Calculated properties

1. otherwise H-covered Si(110), reaction Si2Cl6(g) → Si2Cl5* + Cl* (dissociative adsorption) at two bonded surface atoms (bare Si and bare Si), 1.25 nm² cell: transition-state theory on HSE06-D3(BJ)//r2SCAN+rVV10 with a ωB97M-V cluster correction (remark: r2SCAN+rVV10 missed its lab check on barriers) log10 reaction rate (s⁻¹ per free site, from the gas, 1 Torr, 400 °C) 1.1, log10 reaction rate (s⁻¹ per free site, from the gas, 1 Torr, 600 °C) 1.0, log10 reaction rate (s⁻¹ per free site, from the gas, 1 Torr, 800 °C) 0.9, log10 reaction rate (s⁻¹ per free site, from the gas, 1 Torr, 1000 °C) 0.9, lg(k/s⁻¹) for passage over the barrier from the adsorbed state at 400 °C 9.4, lg(k/s⁻¹) for passage over the barrier from the adsorbed state at 600 °C 10.0